When the band of the bend of OH bonded to Si (mixed with the Si-O stretch of OH bonded to Si; one mode per cell) at the reacting site after the step H2O(g) → OH* + H* (at the two atoms of one dimer (bare Si and bare Ge)) on clean (2 × 1) Si(001) surface (slab model with a cell area of 2.4 nm²) is calculated with r2SCAN+rVV10 (remark: not checked against measurements; the product may have lower forms), the infrared intensity (per cell, field normal to the surface) is 83 km/mol.
When the band of the Si-O stretch of O bonded to Hf and Si (mixed with the Hf-O stretch of O bonded to Hf and Si; one mode per cell) at the reacting site before the step Hf-O-H* + TiCl4 → Hf-O-TiCl3* + HCl (earlier: HfCl4 binds at O-H and loses Cl as HCl, then H2O replaces the grafted group's Cl with OH, releasing HCl (three times)) on alpha-cristobalite SiO2 (101) surface carrying 4.9 × 10¹⁴ single silanols/cm² (slab model with a cell area of 1.6 nm²) is calculated with rev-vdW-DF2 (remark: not checked against measurements), the infrared intensity (per cell, field normal to the surface) is 440 km/mol.
When the band of the bend of NH bonded to Al and Hf (mixed with the Hf-N stretch of NH bonded to Al and Hf; the higher in wavenumber of 2 such; one mode per cell) at the reacting site after the step N-H* + HfCl4 → N-HfCl3* + HCl on AlN(10-10), with one NH2 on each top Al and one H on each top N (0.9 nm² cell) is calculated with PBEsol (remark: not checked against measurements; the product may have lower forms), the infrared intensity (per cell, field normal to the surface) is 53 km/mol.
When the band of the bend of CH bonded to two C and Hf (mixed with the C-C stretch of CH bonded to two C and Hf; C-C stretch of CH3 bonded to C; the highest in wavenumber of 5 such; one mode per cell) at the reacting site after the step N-H* + Hf(MeCp)2Me(OMe) → N-Hf(MeCp)2(OMe)* + CH4 on β-Si3N4(0001) (NH2: 6.0 nm⁻², NH: 6.0 nm⁻²) (slab model with a cell area of 1.5 nm²) is calculated with r2SCAN+rVV10 (remark: not checked against measurements; the product may have lower forms), the infrared intensity (per cell, field normal to the surface) is 0.5 km/mol.